TiSnO₄ (space group #8)
functional: DFT-r2SCAN
electrons per atom (filled shells, Ti 3d): 1.9
band centre from the valence band top (filled shells, Ti 3d): -3.42 eV
electrons per atom (filled shells, Sn 5s): 0.6
band centre from the valence band top (filled shells, Sn 5s): -6.74 eV
electrons per atom (filled shells, Sn 5p): 0.8
band centre from the valence band top (filled shells, Sn 5p): -4.23 eV

Ti₂V₂O₇ (space group #1)
functional: r²SCAN+U
electrons per atom (filled shells, Ti 3d): 1.9
band centre from the valence band top (filled shells, Ti 3d): -5.59 eV
electrons per atom (filled shells, V 3d): 3.2
band centre from the valence band top (filled shells, V 3d): -2.64 eV
electrons per atom (filled shells, O 2p): 4.9
band centre from the valence band top (filled shells, O 2p): -4.99 eV

Tl₂AcPu₃O₁₂ (space group #12)
functional: r²SCAN+U
electrons per atom (filled shells, O 2p): 4.4
band centre from the valence band top (filled shells, O 2p): -2.51 eV

Li₃PmTb₂S₆ (space group #12)
functional: DFT-r2SCAN
electrons per atom (filled shells, Pm 5d): 1.8
electrons per atom (filled shells, Tb 5d): 1.8
electrons per atom (filled shells, S 3p): 4.9
band centre from the valence band top (filled shells, S 3p): -1.73 eV